Computed values

rhombohedral In$_4$NP$_2$As (space group R3m, rhombohedral), (11-20) slab, 6.1-Å-thick slab by DFT-PBE → mean distance to the nearest neighbour 2.414 Å, distance between the film's outermost nuclei 4.927 Å, shortest distance between two atoms 2.095 Å
monoclinic Ga$_4$Al$_2$As$_5$N (space group Pm, monoclinic) by PET-OMat-S (machine-learned potential) → volume 21 Å³ per atom
InGa4As5 (space group Imm2), (100) surface, 4.1 Å film by DFT (LDA) → surface energy 0.6 J/m²
trigonal Ba$_2$TiNbS$_6$ (space group P-3m1, trigonal) by MACE-MPA-0 (machine-learned potential) → volume 24 Å³ per atom
FeS (space group P4/nmm) by r2SCAN+rVV10 → energy of formation -0.4 eV per atom [experiment: FeS (phase not stated): formation enthalpy = -101.7 kJ/mol, or -0.527 eV/atom (298 K)]
monoclinic CoCu$_4$ (space group C2/m, monoclinic), (100) slab, 3.6-Å-thick slab by SevenNet-0 (machine-learned potential) → surface energy 1.6 J/m²
cubic AuSn$_2$ (space group Fm-3m, cubic), (111) slab, 7.7-Å-thick slab by revPBE → work function 3.9 eV
orthorhombic TiNb$_2$N$_3$ (space group Cmcm, orthorhombic), (010) slab, 22.9-Å-thick slab by vdW-DF-C09 → work function 3.3 eV
sinoite (Si$_2$N$_2$O), F incorporated on the O sublattice, sublattice concentration 1/6 by DFT (LDA) → substitution energy 4.0 eV
Al2GaInN4 (space group Pm), neutral V_Ga, 32 atoms per supercell, pure elements as reference by DFT-PBE → defect formation energy 7.0 eV
tetragonal LaSi$_2$NbO$_8$ (space group I-4m2, tetragonal), (100) slab, 10.4-Å-thick slab by WC → ionization potential 6.9 eV
hexagonal Ti$_5$Si$_3$, neutral Ti interstitial, silicon-rich, 32 atoms/cell by SevenNet-l3i5 (machine-learned potential) → defect formation energy 3.3 eV